Computed values

MnFePtNi in Pmmm, -1% biaxial strain in the (100) plane
functional: DFT (PBEsol)
remark: not the ground state
net magnetic moment μ: 1.38 μB per atom

InMnH3 in R3m
functional: DFT (PBE)
remark: doubtful: it includes the strain energy of another functional's geometry
ΔHf: 0.31 eV per atom

PtRuGeSi in P21
functional: DFT (PBE)
mean Ru-site bond distance (CN = 12): 2.763 angstrom

orthorhombic KCo4BiO7 in Cmc2_1
functional: PBE+U
ΔHf: -1.46 eV per atom